Q: What does QSGW give for cubic perovskite RbMgF3?
A: The least direct gap by QSGW is 14.56 eV.

Task: estimate the QSGW result for the potassium rhodium sulfide KRhS2 (R-3m).
Answer: least direct gap by QSGW 2.53 eV